Li₉MoTc₇O₃₂ in Amm2 by DFT (r2SCAN) => E_f -1.85 eV/atom
FeTa₃O₆ in P6₃/mcm by DFT (PBE) => mean atomic volume 12.0 Å³/atom
Ba₈Co₈O₂₃ in Amm2 by DFT (r2SCAN) => mean atomic volume 13.6 Å³/atom
LaAcCl6 in P21/m by r2SCAN+rVV10 => D_calc 4.37 g/cm³, signed distance to the hull of all other phases (positive above) 4 meV/atom, cohesive energy 4.90 eV/atom
BaSr3MnO5 in Pmmn by r2SCAN+U => magnetization M 0.00 μ_B/atom
AgFeF4 in Cmcm by r2SCAN+U => mean atomic volume 13.8 Å³/atom
Tl₂YAgTe₃ in P2₁/m, start: r²SCAN by G₀W₀@r2SCAN => minimum over k of E_c(k) − E_v(k) in r2SCAN-based G0W0 1.96 eV, energy of the minimum direct gap above E_g in r²SCAN-based G₀W₀ 0.55 eV
CsLi₄Au in I4/mcm by DFT (r2SCAN) => mean atomic volume 30.9 Å³/atom
SbOF₃ in I-43m by r2SCAN+D4 => E_f -2.13 eV/atom
NaBaBi in P-62m by DFT (r2SCAN) => magnetization M 0.00 μ_B/atom
RbCuThSe₃ in Cmcm by DFT (r2SCAN) => mean atomic volume 29.3 Å³/atom
hexagonal K₃Bi in P6₃/mmc by r2SCAN+rVV10 => E_f -0.51 eV/atom [experiment: formation enthalpy = -226.4 kJ/mol]